First-principles data

hexagonal ordered InSe0.25S0.75 (P-6m2); r2SCAN+D3(BJ); electron effective mass: 0.17 electron masses
trigonal TiO2 (titanium(IV) oxide) (P3221), biaxial ε∥ = -0.75%, (0001) plane; PBEsol; electron effective mass: 1.15 electron masses; vs experiment: unstrained TiO2 (anatase, I41/amd): electron mass = 1 m_e (approximate)
tetragonal ordered Cd0.2Mg0.8O (I-4m2), biaxial ε∥ = -2.4%, (001) plane; PBEsol; electron effective mass: 0.35 electron masses
orthorhombic InLiSeTe (I212121), biaxially strained by +1.5% in the (001) plane, cell otherwise fixed; PBE; electron effective mass: 0.21 electron masses
monoclinic Ti3N2O3 (Cm), biaxial ε∥ = +1%, (010) plane; r2SCAN; electron effective mass: 0.95 electron masses
orthorhombic AlSc2N3 (Immm), biaxial ε∥ = +0.5%, (001) plane; optB88-vdW (remark: doubtful); electron effective mass: 0.33 electron masses
BiAlO3 (R3m), on the lattice of BiFeO3; PBEsol; electron effective mass: 0.34 electron masses
tetragonal MnZnO3 (I4/mcm); PBEsol (remark: doubtful: the gap is so narrow that the bands may be inverted); electron effective mass: 0.48 electron masses
orthorhombic ordered Ga0.75Al0.25As (Pmm2); PBEsol; electron effective mass: 0.05 electron masses
Mg2Cd3STe4 (Cm), -2.4% uniaxial strain along [010], other dimensions held; LDA; electron effective mass: 0.11 electron masses
rhombohedral ordered In0.5Al0.5Sb (R3m), ε_[0001] = -2%, uniaxial; PBEsol (remark: doubtful: the gap is so narrow that the bands may be inverted); electron effective mass: 0.02 electron masses
GeSiO4 (P21/c), +1% uniaxial strain along [010]; PBEsol; electron effective mass: 0.36 electron masses
triclinic Al2GaInS5O (P1), biaxial ε∥ = +1.5%, (001) plane; PBEsol; electron effective mass: 0.19 electron masses
tetragonal Al3PAs2 (I-4m2), at the lattice parameters of Ga3PAs2; LDA (remark: doubtful); electron effective mass: 0.33 electron masses
NaLuTi2O6 (Amm2); PBE (remark: doubtful); electron effective mass: 1.90 electron masses
WMo3S8 (Imm2), +1.5% uniaxial strain along [100]; PBE+D3(BJ) (remark: doubtful); electron effective mass: 0.61 electron masses